Task: estimate the r2SCAN on r2SCAN+rVV10 geometries result for an isolated slab with 6 metal-atom layers built from bulk P42/nmc Hf₀.₅Zr₀.₅O₂ in the (101) orientation (Miller indices for a 3.6 × 3.6 × 5.2 Å cell, alternating Hf and Zr planes, unpassivated, 1 Ca_Hf + 1 V_O per 45 Å² cell, dopants in the subsurface cation layer) (remark: the same calculation in r2SCAN+rVV10 missed its lab check; the doped film is only metastable; the doped film is only metastable with the dopants in the middle; includes a rearrangement of a face with the dopants in the middle).
Answer: E_seg(Ca) vs. slab center, negative means segregation is favored -0.843 eV per Ca